PET-MAD-S 1.6 (machine-learned potential) predicts that the CaTiF$_{6}$ (0 0 1) surface (Fm$\bar{3}$m, no. 225) (8.2-Å-thick slab) has an E$_{surf}$ of 0.33 J m-2.